First-principles data

Q: What does r2SCAN give for an O atom (bonded to 1 Ga and 2 Zn; to 1 In, 1 Ga and 2 Zn without the defect; 2.08 Å from the defect) at interstitial H (charge -1; as a hydroxyl; nearest metals Zn at 2.5 Å, Ga at 2.8 Å, In at 2.9 Å, Zn at 3.0 Å and Ga at 3.1 Å) in InGaZnO<sub>4</sub> quenched into the amorphous state at 270 K ps⁻¹ (remark: such values missed their lab check; a learned potential made the glass; metals trap two of the electrons, and in HSE06 such forms are almost never as stable as charge +1; includes a lasting rearrangement of the glass)?
A: The quadrupole coupling C_Q of ¹⁷O is -4.04 MHz and the field-gradient asymmetry η is 0.89.